PaSr2Tl3O6 (#12) by DFT-r2SCAN -> effective mass m_n* for electrons 6° away from the a axis 0.30 mₑ, electron effective mass along b 1.1 mₑ, conduction-band effective mass at 6° from the normal to the (001) plane 2.6 mₑ
Pt2W (#63) by DFT-r2SCAN -> ratio of absorption cross-section to particle volume for a small sphere suspended in water at wavelengths of 400 to 700 nm 6.7 μm²/μm³, ratio of absorption cross-section to particle volume for a small sphere suspended in water at wavelengths of 700 to 1350 nm 3.2 μm²/μm³